Calculated properties

With PET-OMAD-S (machine-learned potential), we obtain for Al4GaInP2As4 (Pmm2, #25) (1/1 superlattice) a bulk modulus B of 69 GPa.